Computed values

## TaF5/W(110), clean surface, coverage 0.88 per nm², reacted: split into TaF4 (on W) and F (on W), 1 Ta-F bond opened
rev-vdW-DF2 results
remark: the same calculation in r2SCAN+rVV10 missed its lab check; counts from the monomer, though the vapour can be largely dimers; other products may be lower
reactive chemisorption energy, gas-phase reference (negative = exothermic): -2.29 eV

## acetic acid adsorbed on bare AlN(10-10), coverage 1.08 per nm², reacted: split into C2H3O2 (on Al) and H (on N), 1 O-H bond opened
HSE06-D3//r2SCAN+rVV10 results
remark: not checked against measurements; other products may be lower
reactive chemisorption energy, gas-phase reference (negative = exothermic): -4.72 eV

## SF6 adsorbed on bare GaN(10-10), coverage 1.01 per nm², reacted: split into SF3 (on N), F (on N) and 2 × F (on Ga), 3 S-F bonds opened
HSE06-D3//r2SCAN+rVV10 results
remark: not checked against measurements; other products may be lower
reactive chemisorption energy, gas-phase reference (negative = exothermic): -2.40 eV

## HfCp(NMe2)3 adsorbed on Ge(100)-(2×1), with one Cl on each dimer atom, coverage 0.78 per nm², reacted: split into HfC9H17N2Cl (with Cl from the surface, unbound) and C2H6N (on Ge), 1 Hf-N bond opened
RPBE-D3//r2SCAN+rVV10 results
remark: not checked against measurements; other products may be lower
reactive chemisorption energy, gas-phase reference (negative = exothermic): -1.19 eV

## O3/Ta(110), clean surface, coverage 0.81 per nm², reacted: split into 3 × O (on Ta), 2 O-O bonds opened
vdW-DF2 results
remark: the same calculation in r2SCAN+rVV10 missed its lab check
reactive chemisorption energy, gas-phase reference (negative = exothermic): -16.59 eV

## acetylacetone (enol) adsorbed on bare TiN(111), ending in Ti, coverage 1.08 per nm², reacted: split into C5H7O2 (on Ti) and H (on Ti), 1 O-H bond opened
rev-vdW-DF2 results
remark: the same calculation in r2SCAN+rVV10 missed its lab check; other products may be lower
reactive chemisorption energy, gas-phase reference (negative = exothermic): -6.94 eV

## XeF2/Co(0001), clean surface, coverage 1.19 per nm², reacted: split into Xe (unbound) and 2 × F (on Co), 2 Xe-F bonds opened
r2SCAN+rVV10 results
remark: this method missed its lab check
reactive chemisorption energy, gas-phase reference (negative = exothermic): -6.20 eV

## EtSH adsorbed on bare β-Si3N4(0001), coverage 0.67 per nm², reacted: split into C2H5S (on N and Si) and H (on Si), 1 S-H bond opened
r2SCAN+rVV10 results
remark: not checked against measurements; the surface is metastable, as it has a lower form; other products may be lower
reactive chemisorption energy, gas-phase reference (negative = exothermic): -3.31 eV

## SiBr4 adsorbed on bare anatase TiO2(101), coverage 0.86 per nm², reacted: split into SiBr3 (on O and Ti) and Br (on Ti), 1 Br-Si bond opened
HSE06-D3//r2SCAN+rVV10 results
remark: not checked against measurements; other products may be lower
reactive chemisorption energy, gas-phase reference (negative = exothermic): -1.95 eV

## MeSH adsorbed on bare Mo(110), coverage 0.89 per nm², reacted: split into CH3S (on Mo) and H (on Mo), 1 S-H bond opened
vdW-DF2 results
remark: the same calculation in r2SCAN+rVV10 missed its lab check; other products may be lower
reactive chemisorption energy, gas-phase reference (negative = exothermic): -2.44 eV

## ZrCl4 on fluorinated wurtzite ZnO(10-10) with 11.9 F/nm², coverage 0.75 per nm², reacted: split into ZrF2Cl3 (with F2 from the surface, on O and Zn) and Cl (on Zn), 1 Zr-Cl bond opened
ωB97M-V//r2SCAN+rVV10 results
remark: not checked against measurements; the surface is metastable, as it has a lower form; other products may be lower
reactive chemisorption energy, gas-phase reference (negative = exothermic): -2.84 eV

## CdMe2 adsorbed on bare Cu(111), coverage 1.14 per nm², reacted: split into CdCH3 (on Cu) and CH3 (on Cu), 1 Cd-C bond opened
r2SCAN+rVV10 results
remark: this method missed its lab check; other products may be lower
reactive chemisorption energy, gas-phase reference (negative = exothermic): -1.68 eV

## SiH4 adsorbed on bare monoclinic ZrO2(-111), coverage 0.75 per nm², reacted: split into SiH3 (on O) and H (on Zr), 1 Si-H bond opened
ωB97M-V//r2SCAN+rVV10 results
remark: not checked against measurements; other products may be lower
reactive chemisorption energy, gas-phase reference (negative = exothermic): -0.95 eV

## atomic Cl adsorbed on 4H-SiC(0001), with one H on each top Si atom, coverage 1.02 per nm², reacted: HCl (with H from the surface, unbound)
ωB97M-V//r2SCAN+rVV10 results
remark: not checked against measurements; other products may be lower
reactive chemisorption energy, gas-phase reference (negative = exothermic): -0.54 eV

## EtSH adsorbed on fluorinated bixbyite Y2O3(111), with 3.1 bridging F per nm², coverage 0.52 per nm², reacted: split into C2H5S (on Y) and H (on O), 1 S-H bond opened
r2SCAN+rVV10 results
remark: not checked against measurements; other products may be lower
reactive chemisorption energy, gas-phase reference (negative = exothermic): -1.91 eV

## HfI4 adsorbed on bare RuO2(110), coverage 0.85 per nm², reacted: split into HfI3 (on O and Ru) and I (on Ru), 1 Hf-I bond opened
r2SCAN+rVV10 results
remark: this method missed its lab check; the slab's magnetism is unchecked; the slab's magnetism is probably much exaggerated; other products may be lower
reactive chemisorption energy, gas-phase reference (negative = exothermic): -5.16 eV